Simulation summary

Crystal & Space group & Method & Remark & Formation energy per atom [eV atom⁻¹] \\
\hline
Sn2SSe & R-3m & LAK & doubtful: it includes the strain energy of another functional's geometry & -0.28 \\